First-principles data

- AlKSe2 in #140: PET-OMAD-S (machine-learned potential) formation energy per atom -1.10 eV/atom
- Pt2PdSb2 in #166: PET-OMat-S (machine-learned potential) bulk modulus B0 115 GPa
- Al2MgSe4 in #111: HISS calculated direct band gap 3.659 eV
- YLa2C3O9F3 in #38: r2SCAN-L (remark: doubtful: the cell and its end members may not have kept one structure) mixing energy relative to LaCO3F and YCO3F in the P-62m structure 6.626 meV/atom
- In3AlNAs3 in Cm: GGA-PBEsol near-Fermi-level density of states (DOS, window half-width ≈ 0.2 eV) 0.108 states/eV per atom
- Ba3SiSe4O in #160: r²SCAN crystallographic density Dx 4.616 g/cm3, average nearest-neighbor distance 2.388 Å, cell parameter a 9.691 Å, unit cell dimension c 10.24 Å, average Se nearest-neighbor distance 2.506 Å
- LuLaCa2 in #99: HISS near-Fermi-level density of states (DOS, window half-width ≈ 0.2 eV) 1.067 states/eV per atom, average band velocity magnitude at EF 1.349 10⁵ m/s
- GaAgCl3Br in #1, ε = +2% along [100], all other strain components zero: HSE calculated band gap 4.67 eV
- V2HfB6 in #191: optB86b-vdW formation energy per atom -0.79 eV/atom
- InCuAg2 in #123: r²SCAN (remark: without LO-TO splitting) highest-frequency Γ mode without LO–TO splitting 169 1/cm
- PbIn2GeTe2 in #8: HISS (remark: doubtful: it includes the strain energy of another functional's geometry) mixing energy relative to InGeTe and InPbTe in the R-3m structure -5.309 meV/atom
- Pd4Mn4Ge in #139: r²SCAN (remark: not the ground state; without LO-TO splitting) highest-frequency Γ mode without LO–TO splitting 253 1/cm
- Al7Ag in #123: BEEF-vdW (remark: doubtful) near-Fermi-level density of states (DOS, window half-width ≈ 0.2 eV) 0.383 states/eV per atom
- AlGa6LaN8 in #111: PET-OMAD-S (machine-learned potential) bulk modulus B0 158 GPa
- RhMo2Ta3 in #123: r²SCAN average volume per atom 16.4 Å³ per atom
- ZrHfCN in #109: GGA-PBEsol lowest zone-centre optic mode frequency (negative when imaginary) 158.3 1/cm, e-ph resistivity at 300 K (I ∥ ab) 10.43 uOhm cm, 300 K lattice-scattering resistivity along c 16.66 uOhm cm, electron-phonon coupling constant λ 0.392, mean free path of electrons at 300 K 10.37 nm